Q: What does PBEsol give for the (010) surface of In2AlSb3 [Cm] (11.5 Å film)?
A: The average nearest-neighbor distance is 2.891 Å, the z_max − z_min of the slab's atomic positions is 9.503 Å and the shortest interatomic distance d_min is 2.782 Å.

Q: What does MACE-MPA-0 (machine-learned potential) give for Ni5Pd3B4 [Cm] (remark: doubtful: the cell and its end members may not have kept one structure)?
A: The ΔH_mix relative to Pd2B (Pnnm) and Ni2B (Pnnm) is 77.90 meV per atom.

Q: What does r²SCAN give for Cd2Se3Sn2Te [P4mm, #99]?
A: The volume per atom is 27 Å^3/atom.

Q: What does r²SCAN give for a Se-for-N substitution (Se_N) (5-fold site) in N5Ta4 [I4/m, #87] (site fraction 1/20)?
A: The substitution energy is 4.3 eV.

Task: estimate the r2SCAN+D3(BJ) result for a sheet of ZrSnS4 [C2/c] (2 layers).
Answer: cleavage energy 0.3 J/m2

Task: estimate the SG4 result for the neutral Zr self-interstitial (Zr_i) in Se10Sn3Zr2 [C2/m, #12] (30-atom host supercell, chemical potentials taken from the elemental phases) (remark: doubtful: it includes the strain energy of another functional's geometry).
Answer: ΔEf -2.8 eV

Q: What does HSE06+D3 give for a 2D sheet of Hf2Se5SnTe [Cm, #8] (1L)?
A: The calculated direct band gap is 1.357 eV.

Q: What does PBEsol give for a neutral Ir-on-Sc antisite (15-fold site) in Sc3IrO [Cmcm] (30-atom cell)?
A: The electronic density of states near the Fermi level (within about 0.4 eV) is 0.741 states/eV per atom.

Q: What does PET-OMat-S (machine-learned potential) give for Nb2TaVGe4Sb4 [I4mm]?
A: The E_f is -0.2 eV per atom.

Q: What does optB88-vdW give for CuTaTi [P4/nmm, #129] (remark: doubtful: it includes the strain energy of another functional's geometry)?
A: The E_f is -0.1 eV per atom.

Task: estimate the vdW-DF2 result for the neutral Ga self-interstitial (Ga_i) in AsBa2GaO [P-1, #2] (30-atom host supercell).
Answer: calculated widest band gap in the vicinity of the Fermi level 0.325 eV and calculated HOMO-LUMO gap 0.000 eV

Q: What does PBEsol give for the (11-20) surface plane of Ag3Co2Cu [P3m1, #156] (6.7-Å-thick slab)?
A: The average nearest-neighbor distance is 2.475 Å, the z_max − z_min of the slab's atomic positions is 5.764 Å and the shortest interatomic distance d_min is 2.183 Å.

Task: estimate the r²SCAN result for a Na-for-Si substitution (Na_Si) in stishovite (silica) [P4_2/mnm, #136] (with 25% sodium).
Answer: a-axis lattice constant 4.552 Å, unit-cell parameter c 2.809 Å, average distance from the impurity site to the 6 nearest atoms 2.142 Å and volume change per atom 22.34 %

Q: What does AK13 give for N2SSe2Y4 [C2/m, #12]?
A: The relative permittivity εr (electronic contribution, averaged over directions) is 5.677 and the n_avg (long-wavelength limit, mean over directions) is 2.383.

Q: What does HSE06 give for a neutral O vacancy (V_O) (site 2 of 2) in barium peroxide [Cmce, #64] (O-rich limit, 24-atom supercell) (remark: doubtful: it includes the strain energy of another functional's geometry)?
A: The ΔEf is 0.9 eV.

Task: estimate the PBEsol result for neutral Mo on the Ta site (Mo_Ta) in Mo4NbP6Ta [P-6m2, #187] (48-atom host supercell, chemical potentials taken from the elemental phases).
Answer: ΔEf 0.4 eV